Calculations on an O atom (bonded to 2 In and 2 Zn; to 2 In and 1 Zn without the defect; 3.12 Å from the defect) at interstitial H (charge -1; as H on metal; nearest metals Zn at 1.6 Å, Zn at 2.2 Å, Zn at 2.7 Å, In at 2.8 Å and Zn at 3.0 Å) in a-InZnO (In:Zn = 2:1) with HSE06 on r2SCAN geometries (remark: such values missed their lab check; a learned potential made the glass; usually not the lowest form at this charge; includes a lasting rearrangement of the glass) yield a ¹⁷O C_Q of 4.16 MHz.
With r2SCAN meta-GGA, we obtain for an O atom (bonded to 1 In, 2 Ga and 1 Zn at 1.88 to 2.22 Å) in amorphous indium gallium zinc oxide with an atomic ratio of In:Ga:Zn = 3:2:1 (pristine structure from quench run 4) (remark: such values missed their lab check; a learned potential made the glass) a ¹⁷O C_Q of 2.75 MHz and an EFG asymmetry parameter η of 0.55.
Calculations on an O atom (bonded to 4 In; 2.89 Å from the defect) at an O vacancy (charge +2; the missing O was bonded to 3 In; nearest metals In at 2.2 Å, In at 2.4 Å, In at 2.7 Å, Zn at 2.9 Å and In at 3.4 Å) in a-InZnO (In:Zn = 5:1) with r2SCAN meta-GGA (remark: such values missed their lab check; a learned potential made the glass) yield a ¹⁷O C_Q of 2.96 MHz and an EFG asymmetry parameter η of 0.81.
Calculations on an O atom (bonded to 1 In, 1 Ga and 1 Zn; 3.65 Å from the defect) at an O vacancy (charge +2; the missing O was bonded to 1 Ga and 3 Zn; nearest metals Zn at 2.1 Å, Zn at 2.3 Å, Ga at 2.9 Å, Zn at 2.9 Å and Zn at 3.4 Å) in amorphous indium gallium zinc oxide with an atomic ratio of In:Ga:Zn = 1:1:2 with HSE06 on r2SCAN geometries (remark: such values missed their lab check; a learned potential made the glass) yield a ¹⁷O C_Q of -5.01 MHz.
With r2SCAN meta-GGA, we obtain for an O atom (neighbours Ga at 1.87 Å (which has 4 O), Zn at 1.99 Å (4 O), Zn at 2.02 Å (4 O), Zn at 2.26 Å (3 O); 3.45 Å from the defect) at an O vacancy (charge 0; the missing O was bonded to 4 Zn; nearest metals Zn at 1.6 Å, Zn at 1.8 Å, Zn at 1.8 Å, Zn at 2.9 Å and Zn at 3.1 Å) in amorphous indium gallium zinc oxide with an atomic ratio of In:Ga:Zn = 1:3:6 (remark: such values missed their lab check; a learned potential made the glass; the sign means little, as η is near 1) a ¹⁷O C_Q of 1.64 MHz and an EFG asymmetry parameter η of 0.93.
With r2SCAN meta-GGA, we obtain for an O atom (bonded to 2 Ga and 2 Zn; 3.91 Å from the defect) at an O vacancy holding one H (charge -1; as H on metal; the missing O was bonded to 1 Ga and 2 Zn; nearest metals Zn at 1.3 Å, Zn at 2.0 Å, Ga at 2.7 Å, Ga at 3.2 Å and Ga at 3.4 Å) in a-GaZnO (Ga:Zn = 1:2) (remark: such values missed their lab check; a learned potential made the glass; metals trap two of the electrons, and in HSE06 such forms are almost never as stable as charge +1) a ¹⁷O C_Q of -2.65 MHz and an EFG asymmetry parameter η of 0.52.
With r2SCAN meta-GGA, we obtain for an O atom (bonded to 2 In and 1 Ga at 1.81 to 2.14 Å) in amorphous In-Ga-Zn oxide (In:Ga:Zn = 2:3:1) (defect-free, quenched sample 3) (remark: such values missed their lab check; a learned potential made the glass) a ¹⁷O C_Q of 4.99 MHz and an EFG asymmetry parameter η of 0.55.
With r2SCAN meta-GGA, we obtain for an O atom (bonded to 2 In and 1 Ga; 3.88 Å from the defect) at an O vacancy with one H 4.3 Å away (charge +1; as H on metal; the missing O was bonded to 2 In and 1 Ga; the metals nearest to the vacant site are Ga at 1.9 Å, In at 2.4 Å, In at 2.9 Å, Zn at 3.3 Å and Zn at 4.0 Å) in amorphous InGaZnO4 of low density (4.75 g/cm³) (remark: such values missed their lab check; a learned potential made the glass) a ¹⁷O C_Q of 3.16 MHz and an EFG asymmetry parameter η of 0.86.
With LAK on r2SCAN geometries, we obtain for an O atom (bonded to 3 Ga and 1 Zn; 3.47 Å from the defect) at an O vacancy holding two H (charge +2; as one H on metal and a hydroxyl; the missing O was bonded to 3 Ga; nearest metals Ga at 1.8 Å, Ga at 1.8 Å, Ga at 2.5 Å, Ga at 3.3 Å and Ga at 3.4 Å) in a-GaZnO (Ga:Zn = 5:1) (remark: such values missed their lab check; a learned potential made the glass) a ¹⁷O C_Q of -2.82 MHz.
Calculations on an O atom (bonded to 3 Ga; 2.68 Å from the defect) at an O vacancy (charge +2; the missing O was bonded to 3 Ga; nearest metals Ga at 1.8 Å, Ga at 1.9 Å, Ga at 3.3 Å, Ga at 3.5 Å and Ga at 3.6 Å) in a-InGaO (In:Ga = 1:5) with LAK on r2SCAN geometries (remark: such values missed their lab check; a learned potential made the glass; includes a lasting rearrangement of the glass) yield a ¹⁷O C_Q of 5.74 MHz.
With r2SCAN meta-GGA, we obtain for an O atom (bonded to 2 Ga and 2 Zn; 3.64 Å from the defect) at an O vacancy (charge 0; the missing O was bonded to 2 Ga and 1 Zn; nearest metals Zn at 1.6 Å, Ga at 1.7 Å, Ga at 2.4 Å, Ga at 3.1 Å and Ga at 3.2 Å) in a-GaZnO (Ga:Zn = 2:1) (remark: such values missed their lab check; a learned potential made the glass) a ¹⁷O C_Q of 1.72 MHz and an EFG asymmetry parameter η of 0.34.
With LAK on r2SCAN geometries, we obtain for an O atom (bonded to 1 In and 3 Zn; 2.78 Å from the defect) at interstitial H (charge -1; as a hydroxyl; nearest metals Ga at 2.2 Å, Zn at 2.4 Å, Zn at 2.5 Å, Ga at 2.5 Å and Zn at 2.6 Å) in amorphous indium gallium zinc oxide with an atomic ratio of In:Ga:Zn = 1:2:1 (remark: such values missed their lab check; a learned potential made the glass; metals trap two of the electrons, and in HSE06 such forms are almost never as stable as charge +1; includes a lasting rearrangement of the glass) a ¹⁷O C_Q of -1.82 MHz.